Simulation summary

DFT-HSE06 run on CaSn(BO3)2 in R-3 finished: ε∞ = 2.98, lowest optical phonon frequency at Γ = 174 cm⁻¹, wavenumber of the highest vibrational mode at the Brillouin zone center with TO–LO splitting = 1421 cm⁻¹
HSEsol run on Li2SnTeO6 in Pnn2 finished: ε∞ = 3.38, lowest optical phonon frequency at Γ = 76 cm⁻¹, wavenumber of the highest vibrational mode at the Brillouin zone center with TO–LO splitting = 824 cm⁻¹
PBE0 run on KZrSnF7 in No. 53 finished: ε∞ = 2.47, lowest optical phonon frequency at Γ = 34 cm⁻¹, wavenumber of the highest vibrational mode at the Brillouin zone center with TO–LO splitting = 562 cm⁻¹
r2SCANh run on La2O2(O2) in C2/m finished: ε∞ = 3.89, lowest optical phonon frequency at Γ = 103 cm⁻¹, wavenumber of the highest vibrational mode at the Brillouin zone center with TO–LO splitting = 911 cm⁻¹
DFT-r2SCAN run on BiSiTe3 in No. 162 finished: ε∞ = 13.20
HSE06, on the structure from r2SCAN+U run on Sm2MnTiO6 in No. 14 finished: ε∞ = 4.71
DFT-r2SCAN run on La3YSc4O12 in No. 6 finished: ε∞ = 4.56, lowest optical phonon frequency at Γ = 94 cm⁻¹, wavenumber of the highest vibrational mode at the Brillouin zone center with TO–LO splitting = 669 cm⁻¹, average polar-mode frequency ⟨ω⟩ = 178 cm⁻¹
r2SCANh run on stannite Cu2CdSiTe4 finished: ε∞ = 9.33, lowest optical phonon frequency at Γ = 46 cm⁻¹, wavenumber of the highest vibrational mode at the Brillouin zone center with TO–LO splitting = 370 cm⁻¹